- BeHgGe<sub>2</sub>As<sub>4</sub> (space group I-42m, No. 121): PET-OMat-S (machine-learned potential) bulk elastic modulus 60 GPa
- La<sub>2</sub>PdCuZn<sub>4</sub> (space group Amm2, No. 38): PET-MAD-S 1.6 (machine-learned potential) bulk elastic modulus 71 GPa
- HfPtAuCu (space group I-4m2): PBEsol bulk elastic modulus 194 GPa
- Au<sub>2</sub>In<sub>2</sub>BiSb (space group P-4m2, No. 115): HSE06 bulk elastic modulus 71 GPa
- Cd<sub>4</sub>S<sub>2</sub>SeTe (space group I-42m, No. 121): MACE-MPA-0 (machine-learned potential) bulk elastic modulus 43 GPa
- KRbLaYS4 (space group P2/m): HSE06 bulk elastic modulus 42 GPa
- Mg<sub>3</sub>ZnSi<sub>2</sub>O<sub>8</sub> (space group R-3m, No. 166): PBEsol bulk elastic modulus 187 GPa
- SrCaMgTeO6 (space group Cm): optPBE-vdW bulk elastic modulus 123 GPa
- RbNaAg<sub>2</sub>Te<sub>2</sub> (space group P-3m1, No. 164): MACE-MPA-0 (machine-learned potential) bulk elastic modulus 24 GPa
- Ti<sub>2</sub>GaAl<sub>3</sub> (space group R-3m, No. 166): PET-MAD-S 1.6 (machine-learned potential) bulk elastic modulus 107 GPa
- Ba<sub>3</sub>Ga<sub>2</sub>O<sub>6</sub> (space group I4/mmm, No. 139): PBEsol bulk elastic modulus 107 GPa
- WTiPd<sub>4</sub> (space group P4/mmm, No. 123): PBEsol bulk elastic modulus 210 GPa
- InAl<sub>3</sub>Sb<sub>2</sub>As<sub>2</sub> (space group Amm2, No. 38): SevenNet-0 (machine-learned potential) bulk elastic modulus 53 GPa
- Al<sub>2</sub>SSe<sub>2</sub> (space group C2/m, No. 12): rev-vdW-DF2 bulk elastic modulus 31 GPa
- Ti<sub>3</sub>TaN (space group Pm-3m, No. 221): PBEsol bulk elastic modulus 193 GPa
- Zn4SeSPo2 (space group I-4): PET-MAD-S 1.6+D3(BJ) (machine-learned potential) bulk elastic modulus 55 GPa
- TiNi<sub>6</sub>In (space group P4/mmm, No. 123): PBEsol bulk elastic modulus 196 GPa
- WTaAl<sub>10</sub> (space group P312, No. 149): PET-OMat-S (machine-learned potential) bulk elastic modulus 112 GPa
- Cs<sub>2</sub>KRbCa<sub>4</sub>Sb<sub>4</sub> (space group I4mm, No. 107): LDA bulk elastic modulus 22 GPa
- Sc<sub>3</sub>CoIn<sub>2</sub> (space group P4/mmm, No. 123): PET-OMat-S (machine-learned potential) bulk elastic modulus 79 GPa
- zinc-blende SiGe (space group F-43m, No. 216): PBEsol bulk elastic modulus 81 GPa
- MgGa2SnO6 (space group R3): PBEsol bulk elastic modulus 182 GPa
- InGa2AlSb4 (space group I-4): PBEsol bulk elastic modulus 50 GPa
- LaCuZnGa<sub>2</sub> (space group I-4m2, No. 119): PBEsol bulk elastic modulus 90 GPa
- Ca<sub>4</sub>SeSF<sub>4</sub> (space group Cmmm, No. 65): PBE0 bulk elastic modulus 65 GPa
- HfZrVN<sub>3</sub> (space group P6<sub>3</sub>mc, No. 186): PBEsol bulk elastic modulus 282 GPa
- ScCuAl<sub>2</sub> (space group P4/mmm, No. 123): PBEsol bulk elastic modulus 98 GPa
- TiNb<sub>2</sub>C<sub>2</sub> (space group R-3m, No. 166): MACE-MPA-0 (machine-learned potential) bulk elastic modulus 271 GPa
- B<sub>7</sub>P<sub>2</sub>As<sub>3</sub>Sb<sub>2</sub> (space group R3m, No. 160): PBEsol bulk elastic modulus 133 GPa
- HfRhPdAg (space group Pmmm, No. 47): PBEsol bulk elastic modulus 195 GPa
- MgCd<sub>2</sub>S<sub>3</sub> (space group I-4m2, No. 119): r2SCAN bulk elastic modulus 61 GPa
- Sr<sub>3</sub>Ag<sub>2</sub>Mg<sub>2</sub>P<sub>4</sub> (space group P-3m1, No. 164): r2SCAN bulk elastic modulus 61 GPa